r2SCAN predicts that glassy Sn16.2Si8.8W6.2O68.8 (remark: a learned potential made the glass) has a static dielectric constant of 11.0. HSE06 gives glassy Ta15.2Si11.8La6.7O55.7N10.6 (remark: a learned potential made the glass) a theoretical gap with tail states of 4.06 eV. r2SCAN predicts that glassy germanium-arsenic-tellurium-selenium (8 at.% Ge, 28 at.% As, 40 at.% Te and 24 at.% Se) (remark: a learned potential made the glass) has a static dielectric constant of 17.6. r2SCAN with HSE06's shift predicts that amorphous silicon magnesium oxynitride (Mg/(Si+Mg) = 0.1, N/(N+O) = 0.15) (remark: a learned potential made the glass) has a theoretical Tauc gap of 5.86 eV and a refractive index at 633 nm of 1.563. r2SCAN+rVV10 gives glassy Nb20.6Ti9.3O70.1 (remark: a learned potential made the glass) a density of 4.190 g/cm³, a Young's modulus of 78.8 GPa, a mean coordination of the cations of 5.53, a mean bond length of 1.953 Å and a formation energy of -2.97 eV/atom. r2SCAN predicts that glassy arsenic-tellurium-selenium (40 at.% As, 33 at.% Te and 27 at.% Se) (remark: a learned potential made the glass) has a static dielectric constant of 18.4. r2SCAN predicts that glassy germanium-antimony-selenium-sulfur (5 at.% Ge, 34 at.% Sb, 56 at.% Se and 5 at.% S) (remark: a learned potential made the glass) has a static dielectric constant of 22.2. r2SCAN with HSE06's shift predicts that glassy antimony-phosphorus-tellurium-sulfur (5 at.% Sb, 15 at.% P, 45 at.% Te and 35 at.% S) (remark: a learned potential made the glass; this method failed a lab check: Tauc gap, between like materials) has a theoretical Tauc gap of 0.832 eV. a learned potential predicts that amorphous Mg55Al35Ta10 oxide has a density of 3.794 g/cm³, a number density of 85.56 atoms/nm³ and a mean coordination of the cations of 4.814. r2SCAN with HSE06's shift predicts that glassy Hf-doped In2O3 (24 cation % Hf) (remark: a learned potential made the glass) has a refractive index at 633 nm of 2.087. r2SCAN gives glassy Hf32.8Lu4.7La2O30.3N30.3 (remark: a learned potential made the glass) a static dielectric constant of 24.3. r2SCAN+rVV10 predicts that glassy Si28.2Mg12.1O41.8N17.9 (remark: a learned potential made the glass) has a density of 2.769 g/cm³, a Young's modulus of 124 GPa, a mean coordination of the cations of 4.24, a mean bond length of 1.808 Å and a formation energy of -2.36 eV/atom. r2SCAN+rVV10 predicts that glassy Ge5As2Te3 (remark: a learned potential made the glass) has a density of 5.408 g/cm³, a Young's modulus of 39.0 GPa, a mean coordination of 3.21, a mean bond length of 2.585 Å and a formation energy of 0.0909 eV/atom. r2SCAN+rVV10 gives glassy Bi16.8Ta15.1Hf1.7O66.4 (remark: a learned potential made the glass) a density of 8.389 g/cm³, a Young's modulus of 72.8 GPa, a mean coordination of the cations of 5.67, a mean bond length of 2.145 Å and a formation energy of -2.37 eV/atom. r2SCAN gives glassy Si19.6Y12Al8.4O40.8N19.2 (remark: a learned potential made the glass) a static dielectric constant of 10.7. r2SCAN with HSE06's shift predicts that glassy germanium-silicon-selenium-sulfur (25 at.% Ge, 8 at.% Si, 24 at.% Se and 43 at.% S) (remark: a learned potential made the glass) has a refractive index at 1550 nm of 2.139.